Crystal  Symmetry  Case  Theory  Remark  Result
Pb₂TiVS₆  #25  biaxial ε∥ = +1.6%, (001) plane  PET-OMat-S (machine-learned potential)  doubtful: it relaxed to a cell whose proportions differ from the given one's by over 8%  total energy per atom referenced to zero strain 3.191 meV per atom; mean in-plane stress σ∥ (positive = tensile) 1.270 GPa
Ga3AlN4  Pmc21  +3% uniaxial strain along [100], other dimensions held  PET-OMAD-S (machine-learned potential)  -  total energy per atom referenced to zero strain 10.03 meV per atom; axial stress under uniaxial loading (tensile positive) 9.373 GPa
KLaRu₂O₆  #123  ε_biax = -3% in the (100) plane, all other strains zero  SevenNet-l3i5 (machine-learned potential)  -  total energy per atom referenced to zero strain 29.14 meV per atom; mean in-plane stress σ∥ (positive = tensile) -12.72 GPa
HfTiS₂Se₂  -  sheet, biaxially strained in plane by +1.5%  PBE  -  total energy per atom referenced to zero strain 3.802 meV per atom; average in-plane stress (tensile positive) 1.206 N/m